orthorhombic Zr₃La (Pmm2, #25) by sX-LDA => computed band gap 0.00 eV
tetragonal AuSr₂O₄ (I4/mmm, #139) by HISS => computed band gap 0.00 eV